Calculated properties

compound, symmetry, functional, result, experiment
AsHgSe2, "R-3m, rhombohedral", DFT (PBE), volume 23.8 Å³/atom, -
zinc-blende GaP, -, PBE0@PBE, theoretical band gap 2.86 eV, "band gap = 2.24 eV (sphalerite, 298 K)"